Simulation summary

rhombohedral C (R-3m), two-dimensional crystal, 2 ML
functional: rVV10
mean distance to the nearest neighbour: 1.426 Å
height between the outermost atoms: 3.611 Å
mean spacing of the layers: 3.611 Å

orthorhombic TaNbAsP (Imm2), (010)-oriented surface, film thickness 3.4 Å
functional: PBE
mean distance to the nearest neighbour: 2.460 Å
distance between the film's outermost nuclei: 4.881 Å
shortest distance between two atoms: 2.425 Å